| Formula | System | Method | Remark | Result |
|---|---|---|---|---|
| H2 on the Si-terminated (110) surface of Mo3Si precovered with 14.8 O/nm² | slab cell with a surface area of 1.35 nm² | rev-vdW-DF2 | the surface itself rearranges; the layer rearranges into a lower form than its reference | q_ads (Bader) 0.00 e; change in work function due to adsorption -0.01 eV; highest harmonic vibrational frequency of the adsorbate 4277 cm-1 |
| B-precovered Ir(211) (3.7 B per nm²) with adsorbed BH2 | slab cell with a surface area of 1.09 nm² | rev-vdW-DF2 | an adsorbed state may be short-lived | q_ads (Bader) -0.25 e; change in work function due to adsorption -0.12 eV; highest harmonic vibrational frequency of the adsorbate 2604 cm-1 |
| N2 adsorbed on Ru(0001) precovered with 1.3 cod per nm² | 1.59 nm² cell, cod: 1,5-cyclooctadiene | rev-vdW-DF2 | - | q_ads (Bader) -0.31 e; change in work function due to adsorption 0.10 eV; highest harmonic vibrational frequency of the adsorbate 2088 cm-1 |
| SiH3Cl on the Si-terminated tetragonal WSi2(112) surface at an initial F coverage of 12.1 atoms/nm² | slab cell with a surface area of 1.24 nm² | rev-vdW-DF2 | the surface itself rearranges; an adsorbed state may be short-lived; the layer has a lower arrangement that the search missed; the search may have missed a lower arrangement of the layer; may include a further rebuilding of the surface | q_ads (Bader) 0.04 e; change in work function due to adsorption -0.32 eV; highest harmonic vibrational frequency of the adsorbate 2212 cm-1 |
| C2H5 adsorbed on Mo(110) with a precoverage of 1.8 CH2CHCHCH2 nm⁻² | slab cell with a surface area of 1.12 nm² | rev-vdW-DF2 | the layer has a lower arrangement that the search missed | q_ads (Bader) -0.53 e; change in work function due to adsorption -0.35 eV; highest harmonic vibrational frequency of the adsorbate 3015 cm-1 |
| Ru(CH2C(CH)CH2)(CO)3 adsorbed on RuAl(110) terminated by both Al and Ru atoms | - | rev-vdW-DF2 | a ligand is bound by another atom than usual | q_ads (Bader) -2.67 e; adsorbate-induced work function change, one adsorbate per 1.77 nm² 0.04 eV; highest harmonic vibrational frequency of the adsorbate 3091 cm-1 |
| CH3CH2CH2C on a tetragonal MoSi2(110) surface terminated by both Mo and Si atoms | - | rev-vdW-DF2 | - | q_ads (Bader) -1.70 e; adsorbate-induced work function change, one adsorbate per 1.25 nm² -0.42 eV; highest harmonic vibrational frequency of the adsorbate 3019 cm-1 |